The (001) surface of Zn2Mn6CN [P4/mmm, no. 123] was studied in DFT (r2SCAN), where its γ_surf equals 1.3 J/m².